With HSE06, we obtain for a pair made of arsenic at the silicon position and fluorine at the oxygen position (AsSi–FO) in low quartz (silicon(IV) oxide) (ground-state structure at each charge state q) (remark: it may have changed its form; not checked against measurements) a (0/-2) charge transition level above the VBM at +2% biaxial strain in the (001) plane of 6.970 eV.
With r2SCAN+rVV10, we obtain for the reaction MoCl5 → MoCl4* + Cl* at a full inhibitor layer of iodoethane (bound by EtI + H* → C2H5* + HI; 4.5 per nm²), less one molecule per cell, on amorphous Al2O3 surface bearing 7.2 OH groups per nm² (slab cell with a surface area of 1.11 nm²) (remark: not checked against measurements; a higher saddle may lie on the way; an unconfirmed saddle; one patch of a glass that a learned potential made; the slab has a lower form) an apparent activation energy relative to the separated reactants of -0.33 eV, an activation barrier from the adsorbed state of 0.39 eV and a TS energy on the inhibited surface relative to that on the uninhibited surface, each at its best site of 1.43 eV.
Calculations on gaseous IrF(CO) (name: carbonylfluoroiridium) with binary-encounter-Bethe (BEB) theory on Hartree-Fock orbitals with an ωB97M-V threshold (remark: not checked against measurements; Hartree-Fock's electronic state may differ from DFT's) yield a Maxwellian EII rate coefficient at kT_e = 2 eV of 1.4e-16 m³/s, a Maxwellian EII rate coefficient at kT_e = 3 eV of 1.3e-15 m³/s, a Maxwellian EII rate coefficient at kT_e = 5 eV of 9e-15 m³/s and a Maxwellian EII rate coefficient at kT_e = 10 eV of 5.2e-14 m³/s.
With scalar-relativistic CCSD(T), we obtain for a neutral O atom interacting with a neutral Cu atom in vacuum (CM-frame energies, classical scattering off the repulsive wall of the lowest electronic state found) (remark: not checked against measurements) a diffusion cross-section Q⁽¹⁾ at E = 100 eV of 2.14 Å², a diffusion cross-section Q⁽¹⁾ at E = 300 eV of 1.22 Å², a diffusion cross-section Q⁽¹⁾ at E = 1000 eV of 0.604 Å² and a diffusion cross-section Q⁽¹⁾ at E = 3000 eV of 0.271 Å².